Computed values

In-Ga-Zn oxide (amorphous, 3:1:1 metal atomic ratio), O atom (neighbours Ga at 1.88 Å (which has 5 O), Ga at 2.06 Å (5 O), Zn at 2.16 Å (5 O), In at 2.16 Å (5 O); 3.84 Å from the defect) at interstitial H (charge -1; as H on metal; nearest metals In at 1.8 Å, In at 2.2 Å, Ga at 2.9 Å, In at 3.0 Å and Zn at 3.7 Å) / r²SCAN (remark: not checked against measurements; a learned potential made the glass; usually not the lowest form at this charge; includes a lasting rearrangement of the glass; without the cell's charged background, about 0.2 eV higher per unit of positive charge; with the core hole its sign may differ) / initial-state O 1s core-level binding energy shift relative to the O average in the defect-free film: -0.16 eV / initial-state chemical shift of the O 1s XPS binding energy from the same atom's defect-free value: -0.38 eV
low-density amorphous InGaZnO₄ (5.24 g/cm³), O atom (bonded to 1 Ga and 2 Zn; 3.30 Å from the defect) at interstitial H (charge -1; as a hydroxyl; nearest metals Ga at 2.5 Å, In at 2.6 Å, Zn at 2.8 Å, In at 3.0 Å and In at 3.1 Å) / r²SCAN (remark: not checked against measurements; a learned potential made the glass; metals trap two of the electrons, and in HSE06 such forms are almost never as stable as charge +1; without the cell's charged background, about 0.2 eV higher per unit of positive charge; with the core hole its sign may differ) / initial-state O 1s core-level binding energy shift relative to the O average in the defect-free film: -0.18 eV / initial-state chemical shift of the O 1s XPS binding energy from the same atom's defect-free value: 0.22 eV
In-Ga-Zn oxide (amorphous, 3:1:2 metal atomic ratio), O atom (neighbours Ga at 1.79 Å (which has 4 O), Zn at 1.94 Å (4 O), Zn at 2.05 Å (4 O)), undefected host, quenched structure no. 4 / r²SCAN (remark: not checked against measurements; a learned potential made the glass) / initial-state O 1s core-level binding energy shift relative to the O average in the defect-free film: -0.03 eV
amorphous indium-zinc oxide (1:1 In:Zn), O atom (bonded to 2 In and 1 Zn; to 2 In and 2 Zn without the defect; 3.39 Å from the defect) at an O vacancy holding one H (charge -1; as H on metal; the missing O was bonded to 2 In and 1 Zn; nearest metals In at 1.9 Å, Zn at 2.1 Å, In at 2.2 Å, In at 3.2 Å and Zn at 3.6 Å) / r²SCAN (remark: not checked against measurements; a learned potential made the glass; the structure isn't a minimum in HSE06; it may ionize in a larger cell; metals trap two of the electrons, and in HSE06 such forms are almost never as stable as charge +1; without the cell's charged background, about 0.2 eV higher per unit of positive charge; with the core hole its sign may differ) / initial-state O 1s core-level binding energy shift relative to the O average in the defect-free film: 0.22 eV / initial-state chemical shift of the O 1s XPS binding energy from the same atom's defect-free value: -0.12 eV